DFT-r2SCAN gives KGdP$_2$O$_7$·2H$_2$O in P2$_1$/c, No. 14 a hole effective density of states (Nv) at 300 K of 9.3e+20 per cm³, a valence-band separation E$_{v1}$ − E$_{v2}$ within the VBM spin channel of 0.00 eV and an absolute energy difference between the majority- and minority-spin VBMs of 0.04 eV.
r2SCAN+rVV10 predicts that CsSrBr$_2$Cl in P4/mbm, No. 127 has an effective mass of conduction electrons within the a–b plane of 0.38 m₀ and an electron m* (∥ c) of 0.41 m₀.
DFT-HSE06 predicts that Cl2I4Rb2U in C2/m has a maximum absolute local magnetic moment on U (atomic-sphere integration) of 1.88 Bohr magnetons.
DFT-r2SCAN predicts that Sr$_2$CaPd$_4$In$_3$ in P$\bar{4}$m2, No. 115 has a formation energy from the elements of -0.68 eV per atom.
r2SCAN+rVV10 gives SrCaMnSe$_3$ in Cmcm, No. 63 a net spin moment of 0.00 Bohr magnetons per atom.
DFT-r2SCAN gives Sr6Pd2Pt in Pnnm an electric field gradient V$_{zz}$ at Pd of -0.97 ×10²¹ V/m², an electric field gradient asymmetry η at the palladium nucleus of 0.02, a Pd quadrupolar coupling magnitude of 15.4 MHz and a highest Pd NQR frequency of 4.63 MHz.
DFT-HSE06 gives OsCl$_4$ in Cmmm, No. 65 a calculated lowest direct bandgap of 2.09 eV.
DFT-r2SCAN predicts that Rb$_2$Th(BO$_3$)$_2$ in R$\bar{3}$m, No. 166 has a formation energy from the elements of -2.90 eV per atom.
DFT-r2SCAN predicts that Mg$_5$Au$_4$Zn$_2$ in C2/m, No. 12 has a density of states at the Fermi level of 0.23 per eV per atom.
DFT-r2SCAN gives CuGaZrS$_3$ in Cmcm, No. 63 a number of 3p electrons per sulfur atom in filled states of 4.7 and a band center ε_3p − E$_{VBM}$ of occupied S states of -3.53 eV.
DFT-r2SCAN predicts that RhZn$_2$ in I4$_1$/amd, No. 141 has a volume of 13.6 Å^3/atom.
r2SCAN shifted to the HSE06 gap predicts that CuCdSnO$_4$ in Imma, No. 74 has a n$_a$(589 nm) of 2.14, a real part of the refractive index for E ∥ b at 589 nm of 2.13 and a c-axis refractive index at 589 nm of 2.04.
DFT-r2SCAN predicts that Mg$_2$InIrO$_6$ in R3, No. 146 has a mean Ir spin magnetic moment including the spin polarization it induces of 1.91 Bohr magnetons.
DFT-r2SCAN gives Ca3RuGa3Ge2 in P-62m a stiffness coefficient c$_{11}$ of 100 GPa, a stiffness coefficient c$_{12}$ of 44.1 GPa, a stiffness coefficient c$_{13}$ of 56.0 GPa, a stiffness coefficient c$_{33}$ of 136 GPa and a stiffness coefficient c$_{44}$ of 56.5 GPa.
DFT-r2SCAN predicts that Zr$_2$Ru$_3$In in P4/mmm, No. 123 has a volume of 17.0 Å^3/atom.
r2SCAN+rVV10 predicts that Y$_4$SnSe$_2$S in Imma, No. 74 has a CIE 1976 lightness of 64, a redness (a*) of 1, a CIE 1976 b* coordinate of -2 and a colour coordinate C* (CIELAB) of 2.
r2SCAN+rVV10 gives In3Te in P63/mmc a mean Bader effective charge Q$_B$ of In of 0.25 e and a mean Bader effective charge Q$_B$ of Te of -0.75 e.
DFT-HSE06 predicts that Tl5Br2F3 in C2/m has a calculated energy band gap of 3.08 eV.
DFT-r2SCAN gives K$_2$Hg$_2$IrO$_6$ in C2/m, No. 12 a m$_e$* (DOS) of 10 m₀, a conduction band effective density of states N$_c$ at 300 K of 8e+20 per cm³, a spacing of the two lowest conduction bands in the spin channel of the CBM of 0.35 eV, an effective mass of a hole (m*$_h$) of 18 m₀, a hole DOS mass m$_{dh}$ of 17 m₀ and a hole effective density of states (Nv) at 300 K of 1.7e+21 per cm³.
DFT-r2SCAN predicts that WRhPt in I4mm, No. 107 has an unscreened free-carrier plasma energy ħω_p of 6.65 eV, a smallest principal Drude plasma energy ħω_p of 3.73 eV, a lowest plasmon energy of 13.70 eV, a localized surface plasmon resonance quality factor −ε$_1$/ε$_2$ at 633 nm of 0.50, a solar absorptance α$_s$ (opaque) of 29 % and a daylight transmission at 10 nm thickness of 14 %.
DFT-r2SCAN gives AgAuIn$_4$ in P4/mmm, No. 123 a bulk modulus of 61 GPa.
DFT-r2SCAN gives La$_2$Ni$_3$Rh in R$\bar{3}$m, No. 166 a volume of 16.8 Å^3/atom.
DFT-r2SCAN gives TiMo$_5$ in Cmmm, No. 65 a wavelength of the reflectance dip of 400 nm and a reflectance at the dip of 54 %.
r2SCAN shifted to the HSE06 gap gives AlNbO$_4$ in C2/m, No. 12 a real part of the refractive index for E ∥ b at 589 nm of 1.97, a principal refractive index at 589 nm (12° from a) of 2.00 and a 589 nm refractive index for polarization 11° off the c-axis of 2.06.